With GGA-PBE, we obtain for MgCu4Sn [F-43m] (at 4 GPa) a unit-cell parameter a of 7.009 Å, a mass density of 7.663 g/cc, an average nearest-neighbour interatomic distance of 2.614 Å, a shortest Sn nearest-neighbour distance of 2.907 Å, a longest Sn–X distance (X = first-shell neighbor) of 3.035 Å and a (V − V_0)/V_0 of -3.610 %. In experiments on MgCu4Sn (cubic, ordered Cu2Mg (C15) type, F-43m) at ambient pressure, a = 7.044 Å (X-ray diffraction).
Calculations on zinc-blende aluminium phosphide [F-43m, #216] with HSE06 yield a calculated smallest valence-to-conduction band gap at the same k-point of 4.068 eV. As measured, AlP (F-43m) has a smallest direct gap of 3.6 eV (298 K).
With GFN1-xTB (tight binding), we obtain for Ge3Si [P-4m2, #115] ((001) in-plane biaxial strain of +2.4%) an E_strain of 8.948 meV atom⁻¹ and an average in-plane stress (σ_xx + σ_yy)/2 (tensile > 0) of 2.434 GPa.
With r2SCAN+D4, we obtain for tellurium-I (+2.25% shear, axes [1-100] and [11-20]) a calculated energy band gap of 0.34 eV. In the lab, unstrained Te (P3121) shows a band gap of 0.34 eV (300 K).